{"compound": "amorphous HfO2 with 6.7 OH per nm²", "system": "reaction HfCl4 → HfCl3* + Cl* at a full inhibitor layer of 1,2,4-triazole (bound by triazole + OH* → C2H2N3* + H2O; 4.2 per nm²), less one molecule per cell,, 1.19 nm² cell, gas at 10 Pa", "method": "transition-state theory on ωB97M-V//r2SCAN+rVV10", "remark": "not checked against measurements; an unconfirmed saddle; one patch of a glass that a learned potential made; with estimated vibrations", "Arrhenius parameter Ea for the rate constant from the adsorbed state at 250 °C [eV]": 1.07, "log10 of the surface reaction rate constant relative to the adsorbed state, k in s⁻¹, T = 250 °C": 2.4, "log10 of the reverse rate constant in s⁻¹ at 250 °C": 1.3, "lg(rf / s⁻¹) per site, reverse reaction excluded, T = 250 °C": 2.4}